formula  symmetry  system  theory  remark  result
m-zirconium oxide  -  point defect Pd_Zr, total magnetic moment 2 μB for q = +2 and 1 μB for q = +1, metastable configuration at q = +2  HISS  the same atoms are lower as another defect; such values missed their lab check  classical (Franck-Condon) emission energy for radiative electron capture at charge +2 3.95 eV
3C-silicon carbide  -  point defect Ir_Si, total magnetic moment 0 μB for q = +1 and 1 μB for q = 0  DD-r2SCAN  such values missed their lab check  classical (Franck-Condon) emission energy for radiative electron capture at charge +1 0.31 eV; Franck-Condon photoionization energy for electron release from charge 0 0.89 eV; vertical luminescence energy for valence-band hole capture, initial defect charge 0 1.71 eV; vertical valence-band-to-defect transition energy, initial charge +1 2.30 eV
diamond cubic silicon  -  N_Si-O_i, total magnetic moment 0 μB for q = +1 and 1 μB for q = 0  DD-r2SCAN  such values missed their lab check  classical (Franck-Condon) emission energy for radiative electron capture at charge +1 0.36 eV; vertical valence-band-to-defect transition energy, initial charge +1 0.78 eV
alpha-quartz silicon dioxide  No. 154  Sn_Si-H_i, total magnetic moment 1 μB for q = 0 and 0 μB for q = -1  r2SCAN  it has rearranged away from the named sites; such energies were too low in their lab check  classical (Franck-Condon) emission energy for radiative electron capture at charge 0 1.27 eV; Franck-Condon photoionization energy for electron release from charge -1 4.41 eV; vertical luminescence energy for valence-band hole capture, initial defect charge -1 2.20 eV; vertical valence-band-to-defect transition energy, initial charge 0 5.34 eV
β-silicon nitride  No. 176  Ti_Si-H_i, total magnetic moment 0 μB for q = -1 and 1 μB for q = -2  HSE06  such energies were too low in their lab check  classical (Franck-Condon) emission energy for radiative electron capture at charge -1 0.44 eV; Franck-Condon photoionization energy for electron release from charge -2 1.99 eV; vertical luminescence energy for valence-band hole capture, initial defect charge -2 3.78 eV; vertical valence-band-to-defect transition energy, initial charge -1 5.33 eV
baddeleyite-type hafnium dioxide  -  C_O-Sn_Hf, 3-fold Hf-coordinated O site, mean distance 2.08 Å, total magnetic moment 2 μB for q = 0 and 1 μB for q = -1, metastable configuration for q = -1  r2SCAN  one charge is never the lowest (negative U); the spin is unsure; such energies were too low in their lab check  classical (Franck-Condon) emission energy for radiative electron capture at charge 0 1.18 eV; Franck-Condon photoionization energy for electron release from charge -1 3.15 eV
wurtzite gallium(III) nitride  -  As_N-V_N, total magnetic moment 1 μB for q = +2 and 0 μB for q = +1  DD-r2SCAN  one charge is never the lowest (negative U); such values missed their lab check  classical (Franck-Condon) emission energy for radiative electron capture at charge +2 2.15 eV; Franck-Condon photoionization energy for electron release from charge +1 3.63 eV; vertical luminescence energy for valence-band hole capture, initial defect charge +1 0.06 eV; vertical valence-band-to-defect transition energy, initial charge +2 1.54 eV
zinc-blende GaAs  F-43m  Be on Ga's site next to a vacancy of As, net spin 0 μB at charge +2 and 1 μB at charge +1  HISS  one charge is never the lowest (negative U); such values missed their lab check  classical (Franck-Condon) emission energy for radiative electron capture at charge +2 0.64 eV; Franck-Condon photoionization energy for electron release from charge +1 1.46 eV; vertical luminescence energy for valence-band hole capture, initial defect charge +1 0.26 eV; vertical valence-band-to-defect transition energy, initial charge +2 1.07 eV